Within ωB97M-V/SMD//B3LYP-D4, the third transition state in the aqueous cleavage of the Si-O bond of Si(OH)3-OZr(OH)3 (a cluster model of a silicate of Zr) by acid hydrolysis with H3O⁺ (3 further explicit waters, etchant at 1 mol/L, associative path; at this point: Si-O breaks) is found to have a Si(central)–O(leaving) Wiberg index of 0.24, a q_IAO(central Si) of 1.91 e and an IAO atomic charge on the departing O atom of -0.82 e.